DFT results

Crystal; Symmetry; Theory; Result
SnGe₂₃O₄₈; C2; r²SCANh; formation energy from the elements -1.76 eV/atom
CdSnF₆; R3̄; HSE06; "calculated minimum direct energy gap 6.27 eV; calculated band gap with SOC 6.26 eV"
P₄N₃Cl₁₁; R3; r²SCAN+rVV10; volume 25.4 A^3/atom
Ir₃Si₂; Pnma; r2SCAN; volume 14.7 A^3/atom